Calculated properties

KZnScSe3 (P21/m) | r2SCAN+rVV10 | energy above competing phases: 30 meV/atom
mercury cadmium bromide Hg<sub>2</sub>CdBr<sub>6</sub> (C222, orthorhombic) | r2SCAN+rVV10 | energy above competing phases: 64 meV/atom
In<sub>2</sub>Sn<sub>17</sub> intermetallic (P1, triclinic) | r2SCAN | energy above competing phases: 64 meV/atom | cohesive energy: 3.11 eV/atom
Cs3 O4 P1 (Imm2, orthorhombic) | r2SCAN | energy above competing phases: 31 meV/atom
Bi1 I4 Na1 O12 (P2<sub>1</sub>2<sub>1</sub>2, orthorhombic) | r2SCAN+rVV10 | energy above competing phases: -4 meV/atom
Sr2NbO4 (I4/mmm) | r2SCAN+rVV10 | energy above competing phases: 22 meV/atom | states at Fermi level: 0.23 per eV per atom
C1 Cl4 Lu2 N2 (C2/m, monoclinic) | r2SCAN+D4 | energy above competing phases: 96 meV/atom
Tc<sub>2</sub>Be intermetallic (I4/mcm, tetragonal) | r2SCAN | energy above competing phases: -78 meV/atom | states at Fermi level: 0.53 per eV per atom